Calculated properties

rev-vdW-DF2 gives an ordered monolayer of the phosphonic acid C12H27O3P (R-PO(OH)2 → RPO3H* + ½ H2, R = dodecyl) on bare Ir(111) (5.24 molecules per nm², 1 per cell) (remark: this kind of calculation missed its lab check; such tilts were far too large) an inclination of the molecular tails to the surface normal of 15 degrees.
LC-ωPBE-D3(BJ)/SMD//B3LYP-D4 with no outer waters and a literature proton hydration energy gives the dissociation step [ScF2(H2O)4]⁺ = [ScF2(OH)(H2O)3] + H⁺ (aqueous) (remark: the same calculation in ωB97M-V/SMD missed its lab check; the method's mean absolute error on like measurements is 4.1 log units) a negative base-10 logarithm of the acid dissociation constant at 25 °C of 7.3.
HSE06 on r2SCAN geometries predicts that an O atom (bonded to 3 Ga and 1 Zn; 2.94 Å from the defect) at an O vacancy holding one H (charge +1; as H on metal; the missing O was bonded to 2 Ga; nearest metals Ga at 1.8 Å, Ga at 2.4 Å, Zn at 2.7 Å, Ga at 2.9 Å and Zn at 3.0 Å) in amorphous 1:4:1 indium-gallium-zinc oxide (remark: such values missed their lab check; a learned potential made the glass) has a C_Q(¹⁷O) of -2.97 MHz.
r2SCAN meta-GGA predicts that the Br interstitial in orthorhombic Ni2Si (dinickel silicide) (#62) (most stable site, Br takes a site of Si and pushes that atom out, Br next to 9 Ni and 1 Si, host Si/Ni displaced off the lattice sites, Br taken from Br2 gas) (remark: not checked against measurements; the whole cell distorts with the interstitial, so it may depend much on the cell's size; the small cell strains the interstitial, raising its energy) has an E_sol (no ZPE) of 7.56 eV and a ZPE-corrected solution energy of 7.58 eV.
rev-vdW-DF2 gives the band of the skeletal bend at Mo bonded to Cl and three O (mixed with the torsion of OH bonded to Si; 2 modes per cell) at the reacting site after the step O-H* + MoO2Cl2 → O-MoO2Cl* + HCl on OH-terminated Si(111) (one OH per surface Si atom) (cell covering 1.2 square nanometres) (remark: an idealized termination; the product may have lower forms) a harmonic band position averaged over modes with intensities as weights of 325 cm^-1.
PBEsol ΔSCF on r2SCAN geometries gives the complex formed by Si replacing As and a vacancy on the B sublattice in cubic boron monoarsenide (charge -2, atom: B with 1 Si at 2.02 Å and 3 As at 2.07 to 2.10 Å, 2.0 Å from the defect) (remark: such values missed their lab check, which had only other elements; one k-point can split like atoms by about 0.3 eV) a ΔEB(B 1s) relative to the perfect crystal of -1.16 eV.
HSE06 hybrid DFT gives the K interstitial in cubic zinc telluride (remark: the guest may have taken a host atom's site; this charge state isn't settled) a nearest-neighbour K–Te distance, charge state -1 of 3.00 Å.
DD-PBE0 on HSE06 geometries predicts that the complex formed by Cl replacing O and Ga replacing Al in α-aluminum(III) oxide (#167) (charge +2, spin 1/2, about C1 symmetry, nucleus: Al with 6 O at 1.83 to 1.98 Å, 1.94 Å from the atom with the most spin) (remark: the isotropic part lacks core polarization) has an isotropic hyperfine parameter a for ²⁷Al of -13.7 MHz and a b(²⁷Al) = (A∥ − A_iso)/2 of 0.85 MHz.